Computed values

crystal & symmetry & system & theory & nearest-neighbour distance dNN of Li (neighbour: N), charge 0 [Å] & off-center distance of the Li dopant, charge state 0 [Å] & nearest-neighbour distance dNN of Li (neighbour: N), charge -1 [Å] & off-center distance of the Li dopant, charge state -1 [Å] & nearest-neighbour distance dNN of Li (neighbour: N), charge -2 [Å] & off-center distance of the Li dopant, charge state -2 [Å] \\
\hline
h-BN & P6_3/mmc & Li-for-B substitution & DD-RSH-CAM & 1.93 & 1.20 & 1.79 & 1.06 & 1.74 & 0.83 \\